First-principles data

A neutral O monovacancy (next to 1 Rh and 2 Ta) in monoclinic O4RhTa (P2/c, No. 13) (supercell size: 48 atoms) was studied in OFR2, where its calculated widest gap in the density of states around EF equals 0.545 eV and its calculated energy of the lowest unoccupied state relative to the highest occupied state equals 0.545 eV.